In the lab, SiC (R3m) shows a band gap of 3.0 eV (15R, indirect). When 15R-silicon carbide [R3m] is calculated with r2SCANh, the theoretical largest energy gap near the Fermi level is 2.915 eV and the theoretical HOMO-LUMO energy gap ΔEHL is 2.915 eV.
We ran SevenNet-0 (machine-learned potential) on IrPd2AgO6 [R3] and found that its bulk modulus is 128 GPa.
We ran DFT (r2SCAN) on Ti3Co4Al [P4/mmm] and found that its N(E) within ~0.4 eV of EF is 0.400 states/eV per atom, its spin polarization near the Fermi level is 81.55 % and its maximum local spin moment is 1.197 μB.
We ran DFT (PBEsol) on a film, in (010) orientation, of Sc2ZrNiAu2Al3 (~12 Å thick ({10-10} of the parent hexagonal lattice)) and found that its cell parameter a is 3.495 Å, its lattice parameter b is 7.110 Å, its nearest-neighbor distance averaged over all atoms is 2.628 Å and its z_max − z_min of the atomic positions is 10.95 Å.
We ran hybrid DFT (HSE06) on Pb2Cd2Sn4TeS7 [Cm] (remark: doubtful: it includes the strain energy of another functional's geometry) and found that its enthalpy of formation is -0.41 eV atom⁻¹.
We ran BLYP on a neutral vacancy on the gold sublattice in Ni4AuAl3 [P4/mmm] (32-atom host supercell, chemical potentials taken from the elemental phases) (remark: doubtful: it includes the strain energy of another functional's geometry) and found that its defect formation enthalpy ΔHf is 0.53 eV.
We ran optB88-vdW on a neutral vacancy on the zinc sublattice (next to 1 Ag, 1 Hf and 12 Zn) in HfAgZn14 [Amm2] (32-atom host supercell, chemical potentials taken from the elemental phases) (remark: doubtful: it includes the strain energy of another functional's geometry) and found that its defect formation enthalpy ΔHf is 0.92 eV.
We ran rVV10 on a sheet of Re2SSeTe2 [P-1] (3 layers) and found that its cleaving energy is 0.46 J/m2.